DFT results

DFT (r2SCAN) predicts that NiRbAs (space group P4/nmm) has a volume of 30.6 Å³/atom.